First-principles data

When orthorhombic Ni₄Pt₂W₃ in Immm (reactions: oxygen reduction, pH: 0) is calculated with RPBE, the limiting potential of oxygen's reduction to water in RPBE is -0.69 V.